First-principles data

DFT-r2SCAN predicts that arsenic at the selenium position (site 2 of 3) in monoclinic Cs2P2MnSe6 in P21/c (8.33% As doping) has a total magnetic moment per cell of 9 Bohr magnetons and a largest local spin magnetic moment μ_spin of 4.553 Bohr magnetons.
MACE-MPA-0 (machine-learned potential) gives hexagonal Zr2TiN3 in P-62c a bulk elastic modulus of 227 GPa.
DFT-r2SCAN gives a (110) slab of tetragonal ScZrP2 in P4/mmm (7.9 Å slab) an average nearest-neighbor distance of 2.581 Å, a separation of the film's two opposite outermost atomic planes of 5.514 Å and a min. internuclear distance of 2.478 Å.
DFT-PBEsol gives cobalt at the palladium position (6-fold site) in trigonal Pd2TlSe3 in P-3m1 (1 in every 12 substituted) (remark: doubtful: it relaxed to a cell whose proportions differ from the given one's by over 8%) a calculated energy separation between the highest filled and lowest empty states of 0.000 eV.